Simulation summary

r2SCAN meta-GGA predicts that hexagonal GdNbC2 (P63/mmc) has a D_calc of 8.26 g/cm^3, a cohesive energy (E_coh) of 6.87 eV per atom and a total DOS at the Fermi energy of 0.235 per eV per atom. r2SCAN meta-GGA predicts that rhombohedral K3Cu3NiF12 (R-3m) has an atomic volume of 13 A^3/atom.